Simulation summary

CaCu5-type YNi$_{5}$, hafnium on the yttrium site ($\mathrm{Hf_{Y}}$), substitution level 1/6 | r2SCAN (remark: doubtful) | net spin moment of the cell 10.24 μB
Ca$_{3}$PbF$_{8}$ (P4/mmm, No. 123), bismuth on the lead site ($\mathrm{Bi_{Pb}}$), substitution level 1/4 | PBE (remark: doubtful) | net spin moment of the cell 0.333 μB | largest spin moment on one atom 0.057 μB
Ga$_{5}$AlP$_{6}$ (P3m1, No. 156), neutral phosphorus vacancy ($\mathrm{V_{P}}$) (site 5 of 6), 36-site supercell | PBEsol (remark: doubtful: the moment doesn't fit the electron count, so bands are partly filled on this k-mesh) | net spin moment of the cell 0.875 μB | largest spin moment on one atom 0.052 μB
O3-KCrS$_{2}$, strontium on the potassium site ($\mathrm{Sr_{K}}$), Sr doping level: 25% | mBJ (remark: doubtful: the moment doesn't fit the electron count, so bands are partly filled on this k-mesh) | net spin moment of the cell 11.64 μB | largest spin moment on one atom 3.034 μB
rhombohedral BiFeO$_{3}$ (R3c, No. 161), magnesium on the bismuth site ($\mathrm{Mg_{Bi}}$), substitution level 1/6 | PBEsol | net spin moment of the cell 0.994 μB | largest spin moment on one atom 3.613 μB
ordered Ga$_{0.5}$Al$_{0.5}$P (P$\bar{4}$m2, No. 115), neutral gallium-on-phosphorus antisite defect ($\mathrm{Ga_{P}}$), 32-site supercell | PBEsol (remark: doubtful: the moment doesn't fit the electron count, so bands are partly filled on this k-mesh) | net spin moment of the cell 0.888 μB | largest spin moment on one atom 0.162 μB
ScTaO$_{4}$ (Cmmm, No. 65), neutral scandium vacancy ($\mathrm{V_{Sc}}$), 24-site supercell | PBE | net spin moment of the cell 2.91 μB | largest spin moment on one atom 0.413 μB
ordered NaTa$_{0.5}$Nb$_{0.5}$O$_{3}$ (C2, No. 5), mercury on the sodium site ($\mathrm{Hg_{Na}}$) (site 2 of 2), Hg doping level: 25% | rev-vdW-DF2 | net spin moment of the cell 1.002 μB | largest spin moment on one atom 0.364 μB
ordered Sc$_{0.5}$In$_{0.25}$Ga$_{0.25}$N (P2$_{1}$/m, No. 11), cadmium on the gallium site ($\mathrm{Cd_{Ga}}$), substitution level 1/4 | r2SCAN | net spin moment of the cell 1 μB | largest spin moment on one atom 0.169 μB
anti-Ruddlesden-Popper Sr$_{4}$Sb$_{2}$O (I4/mmm, No. 139), bismuth on the strontium site ($\mathrm{Bi_{Sr}}$) (14-fold site), Bi doping level: 5% | PBEsol (remark: doubtful: the moment doesn't fit the electron count, so bands are partly filled on this k-mesh) | net spin moment of the cell 0.798 μB | largest spin moment on one atom 0.153 μB
2H-MoS$_{2}$ (P6$_{3}$/mmc, No. 194), neutral molybdenum interstitial ($\mathrm{Mo_{i}}$), 24-site supercell | PBE+D3(BJ) (remark: doubtful) | net spin moment of the cell 0.215 μB | largest spin moment on one atom 0.076 μB
MgZn$_{5}$O$_{6}$ (P3m1, No. 156), nitrogen on the oxygen site ($\mathrm{N_{O}}$) (site 5 of 6), N doping level: 16.7% | PBEsol+D3 (remark: doubtful) | net spin moment of the cell 0.177 μB | largest spin moment on one atom 0.051 μB
SiO$_{2}$ (P2$_{1}$, No. 4), neutral silicon vacancy ($\mathrm{V_{Si}}$) (site 1 of 2), 36-site supercell | TPSS | net spin moment of the cell 4 μB | largest spin moment on one atom 0.770 μB
ordered AgAl$_{0.5}$Ga$_{0.5}$S$_{2}$ (I$\bar{4}$, No. 82), neutral gallium vacancy ($\mathrm{V_{Ga}}$), 32-site supercell | LDA (remark: doubtful: the moment doesn't fit the electron count, so bands are partly filled on this k-mesh) | net spin moment of the cell 2.208 μB | largest spin moment on one atom 0.277 μB
ordered MgGe$_{0.5}$Si$_{0.5}$N$_{2}$ (Pc, No. 7), aluminum on the silicon site ($\mathrm{Al_{Si}}$), substitution level 1/4 | PBEsol (remark: doubtful: the moment doesn't fit the electron count, so bands are partly filled on this k-mesh) | net spin moment of the cell 0.804 μB | largest spin moment on one atom 0.086 μB
CaTe$_{2}$ (Pa$\bar{3}$, No. 205), arsenic on the tellurium site ($\mathrm{As_{Te}}$), substitution level 1/16 | r2SCAN | net spin moment of the cell 0.997 μB | largest spin moment on one atom 0.281 μB
InGa3Se2S2 (P3m1), Br substituting for Se (site 1 of 2), 12.5% Br | r2SCAN+D3(BJ) (remark: doubtful: the moment doesn't fit the electron count, so bands are partly filled on this k-mesh) | net spin moment of the cell 0.703 μB | largest spin moment on one atom 0.060 μB
ordered GaP$_{0.75}$As$_{0.25}$ (Amm2, No. 38), neutral gallium vacancy ($\mathrm{V_{Ga}}$) (next to 4 P), 32-site supercell | WC (remark: doubtful: the moment doesn't fit the electron count, so bands are partly filled on this k-mesh) | net spin moment of the cell 1.246 μB | largest spin moment on one atom 0.304 μB
SnGeTiSiO$_{8}$ (Imm2, No. 44), phosphorus on the oxygen site ($\mathrm{P_{O}}$) (next to 1 Ge, 1 Si and 1 Ti), substitution level 1/24 | r2SCAN | net spin moment of the cell 1 μB | largest spin moment on one atom 0.388 μB
rhombohedral KNbO$_{3}$ (R3m, No. 160), titanium on the niobium site ($\mathrm{Ti_{Nb}}$), substitution level 1/7 | r2SCAN | net spin moment of the cell 1 μB | largest spin moment on one atom 0.091 μB
Al2PAs (R3m), neutral Al vacancy (next to 1 As and 3 P), 28-atom cell | PBE+D3 | net spin moment of the cell 2.908 μB | largest spin moment on one atom 0.552 μB
TiSnS$_{3}$Se (P3m1, No. 156), neutral titanium vacancy ($\mathrm{V_{Ti}}$), 24-site supercell | PBE+D3(BJ) (remark: doubtful: the moment doesn't fit the electron count, so bands are partly filled on this k-mesh) | net spin moment of the cell 0.985 μB | largest spin moment on one atom 0.100 μB
InAl2PAs2 (Imm2), neutral Al-on-As antisite (next to 4 Al), 30-atom cell | RPBE+D3 | net spin moment of the cell 1.984 μB | largest spin moment on one atom 0.174 μB
3C-AlN, zinc on the aluminum site ($\mathrm{Zn_{Al}}$), Zn doping level: 6.25% | PBE | net spin moment of the cell 0.999 μB | largest spin moment on one atom 0.109 μB